Calculations on Ge$_{2}$Pu (space group #191) with DFT (r2SCAN) (remark: not the ground state; doubtful: the cell isn't fully relaxed) yield a K$_{0}$ of 56 GPa.

With DFT (r2SCAN), we obtain for AlCoIr$_{6}$ (space group #123) a density of states within about 0.4 eV of the Fermi energy of 0.748 states/eV per atom.

With DFT (PBEsol), we obtain for InMn2Rh3 (space group P4/mmm) (+1.6% uniaxial strain along [001]) a density of states within about 0.2 eV of the Fermi energy of 0.635 states/eV per atom, an electron spin polarization in an energy window around E$_{F}$ of 75.79 %, a maximum local spin moment of 3.420 μ_B, a magnetocrystalline anisotropy K per atom (K > 0 for an easy axis) of 0.110 meV per atom, a magneto-crystalline anisotropy energy (MAE) per volume (positive values favour an easy axis) of 1.228 MJ/m³ and an orbital part of the moment on the most strongly magnetic element of 0.028 μ_B.

Calculations on Ge$_{2}$RuZr$_{2}$ (space group #127) (uniaxial [110] strain of +1%, laterally clamped) with DFT (PBEsol) yield a density of states within about 0.2 eV of the Fermi energy of 0.352 states/eV per atom, a strain energy per atom of 1.716 meV per atom and a uniaxial stress (+ tensile, − compressive) of 3.124 GPa.

With DFT (r2SCAN), we obtain for O$_{5}$Pr$_{2}$S$_{2}$Ti$_{2}$ (space group #139) a magnetic moment of 0.36 μB/atom.

Calculations on Cl$_{6}$KV (space group #216) (ε_[111] = -1%, uniaxial) with hybrid DFT (HSE06) yield a theoretical minimum direct band gap of 2.001 eV, a strain energy per atom of 0.098 meV per atom and a uniaxial stress (+ tensile, − compressive) of -0.088 GPa.

With DFT (r2SCAN), we obtain for Au$_{2}$Co$_{3}$Mn$_{2}$NNi (space group #42) a density of states within about 0.2 eV of the Fermi energy of 0.604 states/eV per atom, an electron spin polarization in an energy window around E$_{F}$ of -30.15 % and a maximum local spin moment of 3.386 μ_B.

Calculations on Cl$_{2}$O$_{6}$P$_{2}$Zr (space group #164) with DFT (LDA) (remark: doubtful) yield an electron effective mass of 1.18 m0.

Calculations on Ge$_{2}$STe (space group #160) (ε$_{biax}$ = +1.5% in the (0001) plane) with optB86b-vdW yield a strain energy per atom of 3.180 meV per atom and a mean in-plane stress (negative in compression) of 1.429 GPa.

With rev-vdW-DF2, we obtain for AuPb4P2 (space group C2/m) a density of states within about 0.2 eV of the Fermi energy of 0.362 states/eV per atom.

Calculations on Cu$_{5}$Mg (space group #189) with DFT (r2SCAN) yield a volume per atom of 12.5 Å³ per atom.

With DFT (r2SCAN), we obtain for Ba$_{2}$CMo$_{2}$O$_{5}$ (space group #123) a crystal density of 6.911 g/cm³, a mean nearest-neighbour (NN) spacing of 2.181 Å, a lattice parameter a of 4.032 Å, a cell parameter along the c axis of 8.256 Å and an average distance from the C site to its 2 nearest neighbors of 1.950 Å.